Calculated properties

With r2SCAN+rVV10, we obtain for CdSnSCl₂ (Cmcm) (remark: doubtful) a CBM effective mass of 0.75 mₑ.
Calculations on RbLiZnTeS (C222₁) with optB86b-vdW yield a CBM effective mass of 0.21 mₑ.
With GGA-PBEsol, we obtain for Rb₂ZrCl₄Br₂ (I4/m) (remark: doubtful) a CBM effective mass of 1.84 mₑ.
Calculations on ordered YAgSe₀.₂₅S₀.₇₅Te (Cm) with GGA-PBEsol yield a CBM effective mass of 0.58 mₑ.